Simulation summary

rev-vdW-DF2 gives C2H4 on an otherwise clean Ir(111) surface (undissociated, 0.98 molecules/nm²) a shortest C(adsorbate)-Ir(surface) bond length of 2.15 angstrom.